DFT results

SiO2 (P3221), F migration by the vacancy mechanism, α-quartz, on O's site, paired with a vacancy of O, charge +1 by DFT (r2SCAN) (remark: With closed shells: r2SCAN's barrier changed by +0.31 eV from the smaller supercell to the larger, so it may not be converged in the cell's size; With closed shells: The r2SCAN search in 72 sites also met a path whose top is at only about 4.1 eV; only the highest hops were relaxed with spin polarisation) -> migration energy along at least the [1 1 0] direction 4.58 eV, highest saddle-point energy for solute jumps 4.18 eV
Si2N2O (Cmc21), F migration by the vacancy mechanism, orthorhombic, on N's site, paired with a vacancy of N, charge +3 by hybrid DFT (HSE06) (remark: In r2SCAN the search met a form with two or more host atoms on other elements' sites, 2.5 eV under the path's top; Of the many placings with an O atom on a site of N, only 15 close ones were among the starts; A path along [0 1 0] comes close, and with spin polarisation could be as low, so travel needn't be confined to one direction) -> Em along [0 0 1] 5.25 eV, highest saddle-point energy for solute jumps 5.25 eV
cubic silicon carbide (F-43m), V_Si-mediated Te_Si diffusion, 3C, q=0 by DFT (r2SCAN) (remark: With closed shells: r2SCAN's barrier changed by +0.47 eV from the smaller supercell to the larger, so it may not be converged in the cell's size; only the highest hops were relaxed with spin polarisation) -> migration energy along at least the [1 0 0] direction 5.20 eV